Q: What does r2SCAN+rVV10 give for H2O adsorbed on a full inhibitor layer of 3-hexyne (bound by hexyne → C6H9* + ½ H2; 3.2 per nm²) on bare Ru(0001) (1.57 nm² cell)?
A: The minimum O(molecule)–Ru(surface) distance is 2.24 Å and the adsorbate net charge from Bader analysis is 0.00 e.